DFT results

## sinoite (disilicon dinitride oxide), Si-site Mn, overall spin moment 2 μB when the defect charge is +1, 3 μB when it is 0
DD-r2SCAN results
remark: such values missed their lab check
FWHM at 0 K of the luminescence from electron capture by a centre of charge +1: 0.62 eV

## indium gallium zinc oxide in P2/m, vacant In site adjacent to a Ga-on-Zn antisite defect, cation-ordered structure, In site coordinated by 6 O, average distance 2.19 Å, total magnetic moment 1 μB for q = -1 and 0 μB for q = -2
DD-r2SCAN results
remark: such values missed their lab check
FWHM at 0 K of the luminescence from electron capture by a centre of charge -1: 0.52 eV
spectral width of the emission at T = 0 K (h⁺ capture, initial q = -2): 0.48 eV

## monoclinic HfO2 in P21/c, C on O's site next to La on Hf's site, on the O site with 3 Hf neighbours at a mean 2.08 Å, net spin 1 μB at charge +2 and 2 μB at charge +1, in a metastable form at charge +2
HISS results
remark: it has rearranged away from the named sites; one charge is never the lowest (negative U); the host also self-traps holes; such values missed their lab check
spectral width of the emission at T = 0 K (h⁺ capture, initial q = +1): 0.55 eV

## carbon in Fd$\bar{3}$m, substitutional Ir dopant, overall spin moment 0 μB when the defect charge is +1, 1 μB when it is 0
HSE results
remark: such values missed their lab check
FWHM at 0 K of the luminescence from electron capture by a centre of charge +1: 0.20 eV
spectral width of the emission at T = 0 K (h⁺ capture, initial q = 0): 0.23 eV

## alpha-aluminum(III) oxide in R$\bar{3}$c, O-site As, overall spin moment 1 μB when the defect charge is +4, 0 μB when it is +3
DD-r2SCAN results
remark: it has rearranged away from the named sites; an unsure charge correction; such values missed their lab check
FWHM at 0 K of the luminescence from electron capture by a centre of charge +4: 0.54 eV
spectral width of the emission at T = 0 K (h⁺ capture, initial q = +3): 0.68 eV

## β-carborundum, Si-site Mo, overall spin moment 0 μB when the defect charge is +2, 1 μB when it is +1
DD-r2SCAN results
remark: such values missed their lab check
FWHM at 0 K of the luminescence from electron capture by a centre of charge +2: 0.41 eV

## beta-trisilicon tetranitride, H interstitial adjacent to Si-site Ti, spin state with total moment 1 μB for defect charge -2 and 0 μB for defect charge -3, metastable form of the defect at charge -2
DD-r2SCAN results
remark: a lower electronic state was found; the pair isn't bound at some charges; such values missed their lab check
spectral width of the emission at T = 0 K (h⁺ capture, initial q = -3): 0.68 eV

## hexagonal lanthanum sesquioxide, La-site Sn, overall spin moment 1 μB when the defect charge is -2, 0 μB when it is -3
r²SCAN results
remark: one charge is never the lowest (negative U); the same atoms are lower as another defect; the host also self-traps holes; such values missed their lab check
spectral width of the emission at T = 0 K (h⁺ capture, initial q = -3): 0.39 eV